Simulation summary

SOGGA11 gives Sn3Ge3Se5Te (space group P4mm) a heat of formation of -0.27 eV per atom.

PET-OMat-S (machine-learned potential) gives LuNi5 (space group P6/mmm) a heat of formation of -0.34 eV per atom.

MACE-MPA-0 (machine-learned potential) predicts that LuGaO3 (space group Pm-3m) has a heat of formation of -2.48 eV per atom.

HSE gives Sr2RhPt3Si4 (space group P-4m2) a heat of formation of -1.00 eV per atom.

PET-MAD-S 1.6 (machine-learned potential) gives FrK2Ag3Sb2 (space group R-3m) a heat of formation of -0.42 eV per atom.

GGA-PBEsol gives Sr2TiSnO6 (space group Fm-3m) a heat of formation of -2.76 eV per atom.

DFT-LDA gives HfTi3S8 (space group C2/m) (remark: doubtful: it includes the strain energy of another functional's geometry) a heat of formation of -1.41 eV per atom.

GGA-PBEsol gives Sn6Ge5Si (space group P3m1) a heat of formation of 0.11 eV per atom.

OFR2 gives Sc5Ni (space group P63/mmc) (remark: doubtful: it includes the strain energy of another functional's geometry) a heat of formation of 0.01 eV per atom.

DFT-LDA predicts that PbSi3C2Ge2 (space group P-4m2) (remark: doubtful: it includes the strain energy of another functional's geometry) has a heat of formation of 0.11 eV per atom.

DFT-LDA predicts that C6Br3F3 (space group C2/c) (remark: doubtful: it includes the strain energy of another functional's geometry) has a heat of formation of -0.42 eV per atom.

GGA-PBEsol predicts that Au3NbTe4 (space group Imm2) has a heat of formation of -0.08 eV per atom.